Computed values

[r²SCAN+rVV10] KBiTeS (F-43m): computed band gap E_g = 1.69 eV
[r²SCAN+rVV10] Ba2La3Pd9P7 (P-6): enthalpy of formation = -1.00 eV/atom
[r2SCAN meta-GGA] orthorhombic Co2N (Pbcn, #60): maximum local moment m_max = 1.11 μB, J_s = 0.00 T, modulus of the electron spin polarization P(E_F) = 0.00 %, energy of the lowest non-ferromagnetic order relative to the ferromagnetic state = -26 meV per magnetic atom
[r²SCAN+rVV10] rhombohedral NdAgS2 (R-3m, #166): enthalpy of formation = -1.49 eV/atom
[r2SCAN meta-GGA] Ti2GeSeS4 (P21/m), (10-1) surface: surface energy γ = 0.07 J/m^2
[r²SCAN+rVV10] trigonal Hf5Ti8Se12S14 (P-3m1, #164): enthalpy of formation = -1.49 eV/atom
[r2SCAN meta-GGA] spinel CdAl2O4 (Fd-3m, #227), (110) slab: surface energy γ = 1.62 J/m^2
[r2SCAN meta-GGA] cubic TiGeF6 (P213, #198), (100) slab: surface energy γ = 0.11 J/m^2
[r2SCAN meta-GGA] LiLa3CdO6 (R-3c): enthalpy of formation = -3.00 eV/atom
[r²SCAN+U] orthorhombic In11CrW12O48 (Fmmm, #69): maximum local moment m_max = 2.51 μB, J_s = 0.20 T, energy of the lowest non-ferromagnetic order relative to the ferromagnetic state = 2 meV per magnetic atom
[the study of doping limits (r²SCAN, against HSE06's band edges)] tetragonal Bi2MgO4 (P42/mbc, #135): p-type dopability limit above the valence band edge = 1.19 eV
[HSE06 hybrid DFT] cubic La3Lu2Al3O12 (Ia-3d, #230): net magnetic moment μ = 0.00 μB per atom
[the study of a defect (r²SCAN, against HSE06's band edges)] tetragonal Lu2Si2O7 (P41212, #92), Cu interstitial: E_f(defect) at E_F = (E_V + E_C)/2 for the most favorable chemical potentials = 2.68 eV, formation energy of interstitial Cu at mid-gap, referenced to elemental Cu = 2.68 eV
[r²SCAN+rVV10] cubic ZnSnF6 (Fm-3m, #225): net magnetic moment μ = 0.00 μB per atom
[r²SCAN+rVV10] orthorhombic Mg3Se2S (Cmc21, #36): bulk modulus K = 54 GPa
[r²SCAN+rVV10] trigonal Na3C26(BH4)2 (P3, #143): density = 1.84 g cm⁻³, formation energy ΔE_cp relative to the most competing phases = 11 meV per atom, cohesive energy E_c = 6.14 eV/atom, DOS at E_F = 0.07 per eV per atom
[r²SCAN+rVV10] rhombohedral ScInSe2 (R-3m, #166): density = 5.26 g cm⁻³, formation energy ΔE_cp relative to the most competing phases = 35 meV per atom, cohesive energy E_c = 4.42 eV/atom
[r²SCAN, against HSE06's band edges] orthorhombic CaZn2WN4 (Pbca, #61), N-site C: donor depth below E_c = 2.98 eV, dopant acceptor ionisation energy from the valence-band edge = 1.11 eV, deepest defect level measured from the nearest band edge = 1.11 eV
[r2SCAN meta-GGA] Ni8OSe15 (Cm): bulk modulus K = 78 GPa
[HSE06 hybrid DFT] cubic B7AsO12 (P213, #198): computed minimum direct energy gap = 6.74 eV
[TASK] wolframite InTaO4 (P2/c): TASK-calculated energy separation between the lowest direct gap and the fundamental gap = 0.19 eV
[r2SCAN meta-GGA] Cu2ZnO4 (Fd-3m): computed band gap E_g = 0.34 eV
[r²SCAN+rVV10] InP6N11 (C2/m): density = 4.00 g cm⁻³, formation energy ΔE_cp relative to the most competing phases = -59 meV per atom, cohesive energy E_c = 4.81 eV/atom
[HSEsol] tetragonal TlMg3Cd4Zn8Se16 (P-42m, #111): computed band gap E_g = 0.39 eV
[HSE06 hybrid DFT] orthorhombic LaAsS (Pnma, #62): computed band gap E_g = 0.59 eV
[r²SCAN+rVV10] rhombohedral MoGa6Al7Sb6As7Cl (R3, #146): bulk modulus K = 53 GPa
[r2SCAN meta-GGA] orthorhombic Mg15TeSe2S12 (Imm2, #44): enthalpy of formation = -1.57 eV/atom
[r²SCAN+rVV10] In2SnBi (P4mm), (201) surface: surface energy γ = 0.48 J/m^2
[r2SCAN meta-GGA] hexagonal YAuO2 (P63/mmc, #194): mean atomic volume = 16.5 Å³ per atom
[r²SCAN+rVV10] monoclinic Mg19Sb13 (P2/m, #10): mean atomic volume = 33.8 Å³ per atom
[r2SCAN meta-GGA] triclinic Mn3V3O8 (P-1, #2): computed band gap E_g = 0.34 eV
[r²SCAN+D4] rhombohedral GaSiTe (R-3m, #166): bulk modulus K = 33 GPa